La4MnOSe6 (P6_3mc); r²SCAN; maximum sphere-projected spin moment 4.35 μ_B; average spin splitting within 1 eV below the valence band maximum 0.011 eV; mean spin splitting ⟨ΔEs⟩ of the empty bands (lowest 1 eV) 0.003 eV; ΔE (lowest non-altermagnetic order minus lowest altermagnetic order) 0.1 meV per magnetic atom